Simulation summary

amorphous Y2Si2O7 network, one N2 molecule, at one cell's bottleneck, in a ring of 2 Y, 3 Si and 5 O atoms, centred 1.71 Å from the nearest atom of the undisturbed glass, closest contact N to O 2.18 Å; rev-vdW-DF2 on r²SCAN+rVV10 geometries (remark: not checked against measurements; a learned potential made the glass); permeation barrier (highest point on the lowest-barrier path through the glass, relative to the free gas): 2.63 eV; percolation barrier for diffusion through the glass, measured from the deepest site: 2.25 eV
amorphous MgAl2O4 network, one H2 molecule, at one cell's bottleneck, in a ring of 4 Al, 1 Mg and 5 O atoms, centred 1.55 Å from the nearest atom of the undisturbed glass, closest contact H to O 1.89 Å; rev-vdW-DF2 on r²SCAN+rVV10 geometries (remark: not checked against measurements; a learned potential made the glass); permeation barrier (highest point on the lowest-barrier path through the glass, relative to the free gas): 1.83 eV; percolation barrier for diffusion through the glass, measured from the deepest site: 1.82 eV
amorphous Nb2O5, one N2 molecule, at one cell's bottleneck, in a ring of 6 Nb and 6 O atoms, centred 2.14 Å from the nearest atom of the undisturbed glass, closest contact N to O 2.55 Å; r²SCAN on r²SCAN+rVV10 geometries (remark: not checked against measurements; a learned potential made the glass; bonds of the glass change); permeation barrier (highest point on the lowest-barrier path through the glass, relative to the free gas): 1.03 eV; percolation barrier for diffusion through the glass, measured from the deepest site: 1.18 eV
amorphous As2Se3, one H2 molecule, at one cell's bottleneck, centred 1.98 Å from the nearest atom of the undisturbed glass, closest contact H to Se 2.56 Å; PBE0-D3(BJ) on r²SCAN+rVV10 geometries (remark: not checked against measurements; a learned potential made the glass); permeation barrier (highest point on the lowest-barrier path through the glass, relative to the free gas): 0.39 eV; percolation barrier for diffusion through the glass, measured from the deepest site: 0.53 eV
amorphous ZrSiO4 network, one triplet O2 molecule; r²SCAN on r²SCAN+rVV10 geometries (remark: not checked against measurements; a learned potential made the glass; the search can miss sites where the gas takes an electron or reacts; in some cells a lower path may be missing); overall permeation barrier along the optimal minimum-energy path (MEP) through the glass, referenced to the isolated gas species (5-cell median): 2.31 eV; median migration energy E_m of 5 model cells (deepest site to the peak of the lowest-barrier path across the glass): 1.93 eV
amorphous SiBCN network in which 8% of the atoms are hydrogen (simulation cell Si28B24N54C8H10), one Xe atom, at one cell's bottleneck, in a ring of 5 Si, 2 B, 2 C and 5 N atoms, centred 1.78 Å from the nearest atom of the undisturbed glass, closest contact Xe to B 2.46 Å; r²SCAN+rVV10 (remark: not checked against measurements; the glass is a bond-switching model); permeation barrier (highest point on the lowest-barrier path through the glass, relative to the free gas): 3.08 eV; percolation barrier for diffusion through the glass, measured from the deepest site: 3.61 eV; zero-point energy (ZPE) correction to the energy barrier for permeation: 0.02 eV